Calculations on an In atom (with a share of the trapped electrons; neighbours O at 2.07, 2.20, 2.33 and 2.39 Å; nearest metal In at 2.76 Å; 3.21 Å from the defect) at interstitial H (charge -1; as a hydroxyl; nearest metals In at 2.5 Å, In at 2.5 Å, In at 2.8 Å, Zn at 2.8 Å and In at 3.0 Å) in a-InGaZnO4 (cooling rate 270 K/ps) with LAK on r²SCAN geometries (remark: such values missed their lab check, which had only other elements; a learned potential made the glass; metals trap two of the electrons, and in HSE06 such forms are almost never as stable as charge +1) yield a nuclear quadrupole interaction constant C_Q(¹¹⁵In) of -284 MHz and a quadrupolar asymmetry of 0.48.